Calculated properties

crystal & space group & system & measured & functional & remark & result \\
\hline
Ag$_2$CdZrS$_4$ & I-42m, No. 121 & - & - & DFT-r2SCAN & - & mass density 4.616 g cm⁻³; avg. NN distance r$_{NN}$ 2.474 Å; a-axis lattice constant 5.824 Å; unit-cell parameter c 11.62 Å; average distance from the Zr site to its 4 nearest neighbors 2.428 Å \\
MoCu3 & Pmmm & - & - & DFT-r2SCAN & - & mass density 9.433 g cm⁻³; avg. NN distance r$_{NN}$ 2.499 Å; a-axis lattice constant 2.499 Å; b-axis length 3.699 Å; unit-cell parameter c 5.458 Å; average distance from the Cu site to its 12 nearest neighbors 2.607 Å \\
BaMg2PtAu & I4mm & - & - & MACE-MPA-0 (machine-learned potential) & - & volume per atom 25 Å3/atom \\
InGaAl2As2Sb2 & P2 & - & - & MS2 & - & ΔH$_f$ -0.3 eV atom⁻¹ \\
Ge$_2$Bi$_2$STe$_4$ & R3m, No. 160 & - & - & MN15 & - & calculated min. direct gap 2.286 eV \\
CdSnZn$_2$Te$_4$ & I-4, No. 82 & - & - & r2SCAN+D3(BJ)-ATM & - & ΔH$_f$ -0.3 eV atom⁻¹ \\
InPSnS & R3m & - & - & PET-OMat-S (machine-learned potential) & without LO-TO splitting & ω$_{max}$(Γ) 266 1/cm \\
CdCl$_3$ & C2, No. 5 & - & - & DFT-PBEsol & - & volume per atom 32 Å3/atom \\
Pb3HgSeTe3 & Amm2 & - & - & HLE16 & - & calculated min. direct gap 1.235 eV \\
Ca$_4$La$_4$IrRu & I4/mmm, No. 139 & - & - & r2SCAN+SOC & - & DOS near E$_F$ (about ±0.4 eV) 0.886 states/eV per atom \\
Mg$_3$ZnCd & Imm2, No. 44 & - & - & HSEsol & without LO-TO splitting & ω$_{max}$(Γ) 283 1/cm \\
TiPtRhZn & I-4m2, No. 119 & - & - & DFT-HSE06 & doubtful: it includes the strain energy of another functional's geometry & ΔH$_f$ -1.0 eV atom⁻¹ \\
AsNO & P3$_2$, No. 145 & - & - & DFT-PBEsol & without LO-TO splitting & ω$_{max}$(Γ) 968 1/cm \\
TaNb$_2$N & C2/m, No. 12 & - & - & MACE-MPA-0 (machine-learned potential) & without LO-TO splitting & ω$_{max}$(Γ) 584 1/cm \\
SiF$_4$ & I-43m, No. 217 & 2 GPa & SiF4 (cubic, I-43m) at ambient pressure: density = 2.12 g/cm³ & r2SCAN+D3(BJ) & - & mass density 2.631 g cm⁻³; avg. NN distance r$_{NN}$ 1.559 Å; shortest Si–neighbor distance in the first coordination shell 1.559 Å; maximum distance from Si to its first-shell neighbors 1.559 Å \\
CsLiCuAgBr$_4$ & C2, No. 5 & - & - & DFT-r2SCAN & - & volume per atom 33 Å3/atom \\
Ga$_5$AlP$_4$As$_2$ & P3m1, No. 156 & uniaxial [11-20] strain of -2% & - & WC & - & volume per atom 21 Å3/atom \\
MnCo2Bi & Immm & - & - & MACE-MPA-0 (machine-learned potential) & - & highest Γ-point phonon frequency of the simulation cell 199.5 1/cm \\
Zn$_4$SSe$_2$Te & C2/m, No. 12 & - & - & PET-OMAD-S (machine-learned potential) & - & volume per atom 19 Å3/atom \\
SrTi$_2$Pt$_2$ & I4/mmm, No. 139 & - & - & DFT-r2SCAN & - & phonon-limited basal-plane resistivity at room temperature 20.33 uOhm cm; phonon-limited resistivity along the c axis at room temperature 36.71 uOhm cm; λ$_{ep}$ 0.242; mean free path of electrons at room temperature 8.441 nm \\
Al$_6$PAs$_2$Sb$_3$ & P3m1, No. 156 & - & - & DFT-HSE06 & doubtful: it includes the strain energy of another functional's geometry & ΔH$_f$ -0.4 eV atom⁻¹ \\
SrNiAuCd & R3m, No. 160 & ε$_{biax}$ = +3% in the (11-20) plane & - & DFT-r2SCAN & without LO-TO splitting & ω$_{max}$(Γ) 196 1/cm \\
Pb$_2$Sn$_2$SeTe$_3$ & R3m, No. 160 & ε$_{biax}$ = +0.5% in the (0001) plane & - & DFT-HSE06 & doubtful: the cells may differ in a second way, such as a distortion that only some of them made, so their differences needn't come from the stated change & shortest Se–neighbor distance in the first coordination shell 3.033 Å; maximum distance from Se to its first-shell neighbors 3.138 Å \\
TiPtS2Se2 & P-3m1 & at 3 GPa & - & GFN1-xTB (tight binding) & doubtful: it relaxed to a cell whose proportions differ from the given one's by over 8%; without LO-TO splitting & ω$_{max}$(Γ) 314 1/cm \\